Calculated properties

Q: What does PET-OMAD-S (machine-learned potential) give for AuGaSn (space group F-43m) (remark: without LO-TO splitting)?
A: The ω_max(Γ) is 131 1/cm.

Task: estimate the r²SCAN result for InAl2GaAsBi3 (space group Pm) (under 3 GPa) (remark: without LO-TO splitting).
Answer: ω_max(Γ) 333 1/cm